Simulation summary

triclinic Li15CuNi4(PO4)8 [P1, no. 1]
functional: r2SCAN+U
remark: the magnetic order is undecided
maximum local magnetic moment: 1.69 μ_B
volume magnetization μ0M: 0.14 T
FM stabilisation energy against the most favourable competing order: 0.0 meV per magnetic atom

rhombohedral TlScO2 [R-3m, no. 166]
functional: HSE06
calculated minimum direct band gap: 1.75 eV
calculated band-gap energy (incl. SOC): 1.32 eV